First-principles data

compound; space group; case; method; remark; result
Fe2Ir (001); Cmcm; d_slab = 4.0 Å; LDA; not the ground state; "average DOS within approximately ±0.2 eV of the Fermi level 1.776 states/eV per atom; degree of spin polarisation around EF -20.36 %; highest spin magnetic moment among all atomic sites 2.409 Bohr magnetons"
Hf2ZrPdNiCuAl3; Pm; -; PET-OMat-S (machine-learned potential); -; "arithmetic mean of the Voigt and Reuss shear moduli 53.50 GPa; isotropic Young's modulus in the Voigt–Reuss–Hill (VRH) scheme 140.7 GPa; highest Gamma-point phonon wavenumber of the calculated cell 331.5 1/cm; energy relative to the composition-weighted average of Zr3PdNiCuAl3 and Hf3PdNiCuAl3 in their P-6 forms -1.724 meV/atom; polycrystalline Poisson's ratio ν (Hill average) 0.315; vL (polycrystal) 4.853 km s⁻¹"
Ti3Bi; Pm-3n; neutral Ti monovacancy (V_{Ti}), 32 atoms per supercell; PBEsol; -; average DOS within approximately ±0.4 eV of the Fermi level 1.445 states/eV per atom
In2Bi2Se5; P-3m1; neutral Se monovacancy (V_{Se}) (next to 3 Bi), 36 atoms per supercell; r2SCAN+D3(BJ); -; "avg. 1NN radial relaxation around the defect (+ outward, − inward) -0.133 Å; displacement d_max of the most displaced host atom 0.143 Å"
Cs2OsCl5Br; I4mm; -; r2SCAN; -; net spin moment 0.22 μ_B/atom
rhombohedral sodium azide; -; -; MACE-MPA-0 (machine-learned potential); -; V/N 16.0 Å³/atom
Pt7Ni2; -; (11-20)-oriented slab, around 7 Å thick, {211} surface in the parent cubic setting, substitutional Au on the outermost Pt sites; HSEsol; -; "average DOS within approximately ±0.2 eV of the Fermi level 0.366 states/eV per atom; degree of spin polarisation around EF -22.88 %; highest spin magnetic moment among all atomic sites 1.453 Bohr magnetons"
ordered Cd0.625Hg0.25Zn0.125S; P1; neutral Hg antisite on the Cd site (Hg_{Cd}) (site 4 of 5), 32-atom supercell, referenced to the pure elements; vdW-DF-cx; doubtful: it includes the strain energy of another functional's geometry; formation energy E_f 0.73 eV
CaY6Se8; Fm-3m; neutral Se monovacancy (V_{Se}) (6-fold site), 60 atoms per supercell; PBEsol; doubtful; average DOS within approximately ±0.4 eV of the Fermi level 0.354 states/eV per atom
TaPt; P4/nmm; substitutional Co impurity at the Pt site (Co_{Pt}), 1 out of 16; HSE06; -; average DOS within approximately ±0.4 eV of the Fermi level 0.358 states/eV per atom
Sc4Cu4Al4InSn3; Immm; -; PBEsol; -; bulk modulus B 93 GPa
Sc4RhInGa2; R-3m; -; HSE12s; -; average DOS within approximately ±0.2 eV of the Fermi level 0.361 states/eV per atom